DFT results

Formula, Symmetry, Functional, Remark, Formation energy [eV per atom]
NiAgRu2, No. 99, DFT (LDA), doubtful: it includes the strain energy of another functional's geometry, 0.26
Sc2NiAs, Amm2, DFT (LDA), -, -0.99
Pb3Ge7, No. 160, DFT (LDA), -, 0.19
ZnAuCuGeSe4, No. 82, MS1, doubtful: it includes the strain energy of another functional's geometry, -0.24